Calculations on TaV₃Te₈ [R3̄m] with TM yield a density of states within about 0.4 eV of the Fermi level of 0.648 states/eV per atom, a spin polarisation near the Fermi level of 44.18 % and a largest spin moment on one atom of 1.375 μB. With PBEsol, we obtain for the KHI₂(100) surface [I4/mcm] (3.9-Å-thick slab) an electron affinity of 2.2 eV. Calculations on the (100) surface of InAlSb2 [P-4m2] (15.7 Å film) with r²SCAN yield a surface energy of 0.5 J/m². With HSE06, we obtain for an Au dopant on a Zn site in SrMg₂Zn₂Ge₂ [R3̄m] (1 of 8 replaced) (remark: doubtful) a density of states within about 0.4 eV of the Fermi level of 0.174 states/eV per atom. Calculations on a Rh dopant on a Ge site (site 2 of 2) in alpha-germanium(IV) nitride (1 of 12 replaced) with LDA yield a net spin moment of the cell of 1 μB and a largest spin moment on one atom of 0.493 μB. With r²SCAN, we obtain for Ta5Mo4Ni [P4/mmm] a volume of 16 Å³ per atom. Calculations on a neutral Al vacancy (site 2 of 2) in Ga4Al2PAs5 [R3] (48-atom cell) with HSE06 yield a calculated widest gap near the Fermi level of 0.909 eV, a calculated gap between filled and empty levels of 0.134 eV and a largest spin moment on one atom of 0.297 μB. With r²SCAN, we obtain for Cd4ZnS3Se2 [Cm] a hole mass (harmonic mean over directions) of 0.333 m_e.